LDA (VWN) run on rocksalt cesium hydride (Fm-3m, no. 225) finished: theoretical E_g^dir = 1.870 eV; vs experiment: band gap 4.4 eV (at zero pressure)
vdW-DF run on TiSnS2Se2 (C2/m), +3% uniaxial strain along [010] finished: mean atomic volume = 26.4 Å3/atom
r2SCAN meta-GGA run on cubic Ca3VSe4 (Pm-3m, no. 221) finished: Θ_D (elastic) = 347.0 K
DFT (PBE) run on cubic Cu2SnO4 (Fd-3m, no. 227) finished: average DOS within approximately ±0.4 eV of the Fermi level = 0.574 states/eV per atom, degree of spin polarisation around E_F = -75.83 %, largest atomic spin magnetic moment = 0.630 Bohr magnetons
PET-OMat-S (machine-learned potential) run on cubic K3RbNa4Te4 (P-43m, no. 215) finished: mean atomic volume = 41.1 Å3/atom
r2SCAN meta-GGA run on tetragonal cupric oxide (P42/mmc, no. 131) finished: average DOS within approximately ±0.2 eV of the Fermi level = 0.554 states/eV per atom, mean Fermi speed = 2.955 10⁵ m/s
PET-OMat-S (machine-learned potential) run on tetragonal Rb2InAlSe4 (I-42m, no. 121) finished: C44 = 6.52 GPa
SevenNet-0 (machine-learned potential) run on trigonal HgZn3S2Se2 (P3m1, no. 156) finished: mean atomic volume = 23.6 Å3/atom
DFT (PBEsol) run on tetragonal PbGeSi4N8 (I-4, no. 82) finished: electron effective mass = 0.41 m_e
PW91 run on L12 LuAl3 (Pm-3m), on the lattice of LuGa3 finished: average DOS within approximately ±0.2 eV of the Fermi level = 0.352 states/eV per atom
PW91 run on CsCl-type GaRu finished: C44 = 105.1 GPa, Poisson's ratio (Hill) = 0.307, longitudinal sound speed in the polycrystalline material = 5.614 km/s, speed of sound (shear waves, polycrystal) = 2.960 km/s, Θ_D (elastic) = 409.4 K
HSE06@PBE run on Bi3Sb3SeS2Te6, two-dimensional structure, +1.6% equibiaxial in-plane strain (remark: doubtful) finished: E_vac − E_CBM = 4.04 eV
MACE-MPA-0 (machine-learned potential) run on zinc-blende CdSe (F-43m), -1% biaxial strain in the (001) plane (remark: without LO-TO splitting) finished: highest Γ-point phonon frequency = 150 cm⁻¹; vs experiment: unstrained CdSe (zincblende, F-43m): zone-centre TO phonon 169 cm⁻¹ (300 K)
PET-OMat-S (machine-learned potential) run on Ba2LaTi3O9 (P-3m1) finished: C44 = 88.94 GPa, Poisson's ratio (Hill) = 0.264, longitudinal sound speed in the polycrystalline material = 6.998 km/s, speed of sound (shear waves, polycrystal) = 3.960 km/s, Θ_D (elastic) = 559.3 K
HSE06@PBE run on Zn6S3SeTe2 (P3m1), +0.8% biaxial strain in the (0001) plane finished: theoretical E_g^dir = 1.268 eV
optB86b-vdW run on antiperovskite Ca3SnO (Pm-3m, no. 221) finished: compression modulus = 60 GPa
optB88-vdW run on tetragonal RuCoSnAl (P4mm, no. 99) finished: average DOS within approximately ±0.2 eV of the Fermi level = 0.409 states/eV per atom, mean Fermi speed = 3.845 10⁵ m/s, degree of spin polarisation around E_F = -1.11 %, largest atomic spin magnetic moment = 0.406 Bohr magnetons
DFT (PBEsol) run on tetragonal SnSi9 (I-4, no. 82) finished: mean atomic volume = 21.3 Å3/atom
r2SCAN meta-GGA run on rhombohedral Ga5P3As2 (R3m, no. 160) finished: directionally averaged hole effective mass (harmonic mean) = 0.187 m_e
DFT (PBE) run on LiNbO3-type magnesium metasilicate finished: electron effective mass = 0.43 m_e
DFT (PBE) run on monoclinic lithium manganese(III) oxide (P2/c, no. 13), at 6 gigapascals finished: electron effective mass = 1.66 m_e
DFT-LDA run on Al2B2N3Sb (R3m) (remark: doubtful: it includes the strain energy of another functional's geometry) finished: formation enthalpy = -0.87 eV atom⁻¹
DFT (PBE) run on trigonal SrAs2O6 (P-31m, no. 162), at 8 gigapascals finished: mean atomic volume = 12.2 Å3/atom
DFT (PBEsol) run on tetragonal ScZnAlC2 (P-4m2, no. 115), at 4 gigapascals finished: unit-cell parameter a = 3.620 Å, c = 4.889 Å, calculated density = 4.181 g/cm³, mean distance to the closest neighbouring atom = 2.182 Å, minimum first-shell coordination distance d_min of Al = 2.187 Å, longest center-to-vertex distance in the Al coordination polyhedron = 2.445 Å